Calculated properties

Compound & Space group & Case & Theory & Result \\
\hline
RhSbSe4 & C2/m & evaluated at temperature T = 600 K & r2SCAN+rVV10 & median speed (heat carriers along the best direction) 2.1 km/s; median lifetime (heat carriers along the best direction) 11 ps \\
TeSe5 & C2 & evaluated at temperature T = 300 K & r2SCAN+rVV10 & median speed (heat carriers along the worst direction) 0.99 km/s; median lifetime (heat carriers along the worst direction) 7.9 ps \\